When melt-quenched amorphous Te-Ge-As-Sb (28 at.% Ge, 22 at.% As and 5 at.% Sb, balance Te) is calculated with r2SCAN (remark: a learned potential made the glass), the static dielectric constant is 19.9. We ran r²SCAN with HSE06's shift on melt-quenched amorphous Se-Ge-As (30 at.% Ge and 15 at.% As, balance Se) (remark: a learned potential made the glass) and found that its n at 1550 nm is 2.876.